First-principles data

We ran HSE06 on CrPdFe2Ni2 [Imm2] (remark: not the ground state; doubtful: the cell and its end members may not have kept one structure) and found that its mixing energy relative to CrPdNi4 and CrPdFe4 in the F-43m structure is -145.8 meV/atom.